First-principles data

At the r²SCAN, for the best-conducting or the mean polarisation level, Sr21La6O26 [P1] shows a ħω at interband Im ε = 1 (best-conducting or mean polarization) of 0.36 eV. At the r²SCAN, for the best-conducting or the mean polarisation level, rock salt NTh [Fm3̄m, #225] shows a ħω at interband Im ε = 1 (best-conducting or mean polarization) of 1.28 eV and a lowest plasmon energy (best-conducting or mean polarization) of 2.72 eV.